First-principles data

GeBrI (space group P3m1, no. 156), two-dimensional (2D) nanosheet, 3 monolayers; LDA (remark: doubtful); electron affinity χ 3.85 eV
Sn2Co2Th (space group P4/nmm, no. 129), (100)-oriented surface, film 6.6 angstroms in thickness; GGA-PBEsol; magnetic moment per atom 0.11 μ_B/atom
Y2ScGaAlN5 (space group Cm); PET-MAD-S 1.6 (machine-learned potential); K0 172 GPa
Mg4Se3Te (space group Cm, no. 8), (010)-oriented surface, film 4.3 angstroms in thickness; GGA-PBEsol; VBM depth below vacuum 6.20 eV
chalcopyrite ZnSnP2 (space group I-42d), (110) surface, 8.0 Å film; GGA-PBE; calculated direct gap Eg,dir 1.170 eV [measured: bulk ZnSnP2 (chalcopyrite, I-42d): band gap 1.66 eV (at Γ)]
PdPtSi2 (space group Pmn21, no. 31), (100)-oriented surface, film 5.3 angstroms in thickness; GGA-PBE; WF 4.66 eV
Al2Ga (space group C2/c, no. 15); GGA-PBEsol; density of states within about 0.2 eV of the Fermi energy 0.380 states/eV per atom
MoWC (space group I-4m2, no. 119); GGA-PBE; K0 296 GPa